crystal, case, functional, remark, mean energy of the majority-spin Mn d level in the valence band (above the valence band edge) [eV], bottom of the majority-spin Mn d level in the valence band (above the valence band edge) [eV], top of the majority-spin Mn d level in the valence band (above the valence band edge) [eV], filling of the majority-spin Mn d level in the valence band [%], share on Mn of the majority-spin Mn d level in the valence band [%]
ZnO (space group P63mc) doped with 2.6×10²¹ cm⁻³ Mn (6.25% of the Zn sublattice), "periodic neutral impurities, r2SCAN lattice of the undoped host, spin-orbit coupling neglected", TASK on r2SCAN geometries, not checked against measurements; the valence band edge is ill-defined, -0.17, -0.27, -0.04, 100, 54